DFT results

DFT-LDA gives Co3Nb3Ni5 [Cm, No. 8] a net spin moment of 0.00 μB/atom. DFT (PBEsol) gives the (001) surface of Nb2VSi6 [C222] (13.0 Å film) an E_vac − EF of 3.92 eV.